{"formula": "Au2P2S6", "sg": "C2/m", "xc": "r2SCAN+rVV10", "E_form [eV atom⁻¹]": -0.1}
{"formula": "MnCu3", "sg": "Pm-3m", "xc": "r²SCAN", "remark": "metallic, and in good metals electrons carry most of the heat", "electronic contribution to the thermal conductivity (WF law, PBEsol, 300 K) [W/m-K]": 49, "bulk/shear modulus ratio": 2.55, "compressional wave velocity [km/s]": 5.02, "shear-wave speed cs [km/s]": 2.55, "vm [km/s]": 2.86, "Debye temperature [K]": 367, "minimum lattice contribution to the thermal conductivity [W/m-K]": 1.1}
{"formula": "NbTaSe₃", "sg": "No. 11", "xc": "r²SCAN", "L*": 68, "CIE a*": -1, "b*": 0.00, "C*ab": 1}
{"formula": "Ru₅Hf₃B₂", "sg": "No. 127", "xc": "r²SCAN", "principal EFG component Vzz at the B site [×10²¹ V/m²]": 0.10, "EFG asymmetry (B)": 0.02, "magnitude of CQ(B) [MHz]": 0.100, "highest ν_NQR(B) [MHz]": 0.050}
{"formula": "RuSnRhO₆", "sg": "No. 102", "xc": "r²SCAN", "magnetic moment [μ_B/atom]": 0.1}
{"formula": "PbRh", "sg": "No. 191", "xc": "r²SCAN", "interband imaginary permittivity ε″ at 0.5 eV": 13, "interband imaginary permittivity ε″ at 0.75 eV": 19, "interband imaginary permittivity ε″ at 1 eV": 18, "interband imaginary permittivity ε″ at 1.25 eV": 21, "interband imaginary permittivity ε″ at 1.5 eV": 35, "interband imaginary permittivity ε″ at 2 eV": 20}
{"formula": "LaCO", "sg": "No. 12", "xc": "r²SCAN", "conduction-band effective mass [m_0]": 1.80}
{"formula": "UTl₂NaCl₆", "sg": "No. 12", "xc": "HSE06", "theoretical electronic band gap [eV]": 2.1}
{"formula": "Sn₂AlInSr₃", "sg": "No. 44", "xc": "r²SCAN", "principal EFG component Vzz at the In site [×10²¹ V/m²]": -7.05, "EFG asymmetry (In)": 0.06, "magnitude of CQ(In) [MHz]": 132, "highest ν_NQR(In) [MHz]": 21.9, "principal EFG component Vzz at the Al site [×10²¹ V/m²]": -0.87, "EFG asymmetry (Al)": 0.30}
{"formula": "La₂Ca₃Ge₄", "sg": "No. 14", "xc": "r²SCAN", "convex hull distance ΔE_hull [meV per atom]": 0.0, "cohesion energy [eV atom⁻¹]": 4.19, "D_calc [g/cm^3]": 4.77}
{"formula": "Ir₃Co", "sg": "No. 25", "xc": "r²SCAN", "magnitude of ms(Co) with SOC [Bohr magnetons]": 2.15, "total spin magnetic moment with spin-orbit coupling [μB per formula unit]": 2.97}
{"formula": "Pu₂BaRb₃O₉", "sg": "No. 8", "xc": "r²SCAN", "conduction-band effective mass [m_0]": 8.80}